Formula & Symmetry & System & Functional & Remark & Result \\
\hline
LiIn$_{2}$GaI$_{4}$ & P2/m, No. 10 & - & GGA-PBEsol & - & density 4.918 g/cm³; average distance from each atom to its closest neighbor 3.161 Å; cell parameter a 7.875 Å; b-axis lattice constant 4.518 Å; c lattice constant 8.148 Å; lattice angle β of the conventional cell 108.6 deg \\
Ba$_{2}$CaSeO$_{6}$ & Fm$\bar{3}$m, No. 225 & - & r²SCAN & - & ν (Hill average) 0.247; isotropic aggregate V$_{P}$ 6.183 km s⁻¹; transverse sound velocity v$_{t}$ of the polycrystalline aggregate 3.582 km s⁻¹; Θ$_{D}$ (elastic) 492.8 K \\
DyCuPb & P6$_{3}$mc, No. 186 & - & WC & doubtful: the run may have ended in a false, metastable or unconverged electronic or spin state & total magnetic moment per atom 1.7 μB/atom \\
C$_{10}$Br$_{22}$ & P$\bar{1}$, No. 2 & -1.6% biaxial strain in the (100) plane & rVV10 & - & average volume per atom 24 A^3/atom \\
Nb2CoCu & I4/mmm & -3% uniaxial strain along [110] & GGA-PBEsol & - & average volume per atom 14 A^3/atom \\
Hg$_{3}$Ni$_{4}$Si & P4/mmm, No. 123 & at 9 GPa & GAM & - & calculated bandgap 0.0 eV \\
IrOBr & Pmmn, No. 59 & - & rVV10 & - & ΔE$_{f}$ -0.4 eV/atom \\
La4TaAs2Te & P2/m & - & r²SCAN & - & Θ$_{D}$ (elastic) 211.6 K \\
ordered KZr$_{0.5}$Ti$_{0.5}$O$_{3}$ & Cm, No. 8 & +1.6% uniaxial strain along [100] & DD-r²SCANH & - & calculated direct band gap 5.097 eV \\
Y$_{2}$C$_{3}$N$_{6}$ & C2/m, No. 12 & +1.2% biaxial strain in the (001) plane & SCAN & doubtful & harmonic mean of the directional hole effective masses 1.572 m₀ \\
Rb$_{2}$CdGeSe$_{4}$ & C2, No. 5 & - & r²SCAN & - & average volume per atom 33 A^3/atom \\
Co$_{2}$Pt$_{5}$Ni$_{3}$ & C2/m, No. 12 & +0.8% biaxial strain in the (001) plane & PET-OMat-S (machine-learned potential) & - & E$_{strain}$ 1.627 meV per atom; mean biaxial stress (tension positive) 2.431 GPa \\
CO$_{2}$ & Fm$\bar{3}$m, No. 225 & - & r²SCAN+rVV10 & - & near-Fermi-level density of states (DOS, window half-width ≈ 0.2 eV) 0.630 states/eV per atom; mean Fermi velocity ⟨v$_{F}$⟩ 4.138 10⁵ m/s; relative energy E$_{rel}$ (reference: P42/mnm structure) 3813 meV per atom \\
P$_{4}$Se$_{2}$S$_{3}$ & C2/c, No. 15 & - & r²SCAN+rVV10 & - & lowest photon energy hν with α ≥ 10 μm⁻¹ 1.627 eV; optical reflectivity at a wavelength of 589 nm 31.95 %; refractive index at a wavelength of 589 nm 3.384; refractive index at a wavelength of 193 nm 2.115; extinction coefficient at 193 nm 1.533 \\
Fe4Ni2GaSn & P-4m2 & - & MS-B86bl & doubtful: it includes the strain energy of another functional's geometry & ΔE$_{f}$ -0.2 eV/atom \\
SrMg$_{2}$Ti$_{2}$O$_{7}$ & P1, No. 1 & - & r²SCAN & - & energy relative to the ordered Imm2 structure 33.13 meV per atom \\